crystal & case & functional & remark & Q_Bader of O (ground state) [e] & final-state partial charge on O from Bader analysis, including the charge of the core hole [e] \\
\hline
fluorinated monoclinic HfO2(001), with 7.6 bridging F per nm² & surface O atom (bonded to 2 Hf, and to Al of the adsorbate; 0.2 Å below the adsorbate-free surface's top heavy atom) beside intact adsorbed AlCl3, coverage 0.95 per nm² & r2SCAN on r2SCAN+rVV10 geometries & one of several forms of this termination; the surface is metastable, as it has a lower form & -1.41 & -0.84 \\